Calculated properties

crystal & symmetry & system & method & remark & isotropic ²⁷Al hyperfine coupling a [MHz] & axial ²⁷Al hyperfine coupling b (A∥ = a + 2b) [MHz] \\
\hline
wurtzite aluminum nitride & P6$_3$mc & complex formed by a H interstitial defect and substitutional Ti on the Al site, charge -1, spin 1/2, about Cs symmetry, nucleus: Al with 4 N at 1.85 to 1.91 Å, 3.22 Å from the atom with the most spin & HSE06 hybrid DFT & the isotropic part lacks core polarization & 11.1 & 1.03 \\
alpha-Al2O3 & R-3c & C on O's site next to Zn on Al's site, charge 0, spin 1/2, about C1 symmetry, nucleus: Al with 5 O at 1.87 to 1.98 Å and 1 C at 1.94 Å, 1.94 Å from the atom with the most spin & HSE06 hybrid DFT & this charge is never the stable one; the isotropic part lacks core polarization & -37.6 & -0.47 \\